| Formula | Symmetry | Case | Theory | Remark | Result |
|---|---|---|---|---|---|
| SrLa2Se3 | P-3m1 | - | GGA-PBEsol | - | intrinsic resistivity at 300 K 36 μΩ·cm |
| VRhGe | F-43m | - | HLE16 | doubtful: the gap is so narrow that the bands may be crossed or inverted | calculated electronic band gap 0.1 eV |
| AgZn$_2$InSe$_4$ | I$\bar{4}$2m, no. 121 | - | r²SCAN | - | frequency of the lowest Γ-point optical mode (negative values denote imaginary frequencies) 45.04 cm^-1 |
| Ti$_4$S$_5$Te$_3$ | P3m1, no. 156 | -1.2% uniaxial strain along [11-20] | rVV10 | without LO-TO splitting | highest phonon wavenumber at q = 0 (without LO–TO splitting) 348 cm^-1 |
| TiMoSi$_4$ | C2/m, no. 12 | - | WC | - | average DOS within approximately ±0.2 eV of the Fermi level 0.331 states/eV per atom |
| TiPdPtAu | I$\bar{4}$m2, no. 119 | - | GGA-PBEsol | - | Debye temperature Θ$_D$ from the average sound velocity 327.2 K |
| SrPbS2 | P4/mmm | - | LDA | doubtful | E$_{mix}$ (ref. PbS and SrS, both Fm$\bar{3}$m) -16.65 meV per atom |
| TaAl$_5$ | Cm, no. 8 | - | GAM | - | heat of formation -0.1 eV/atom |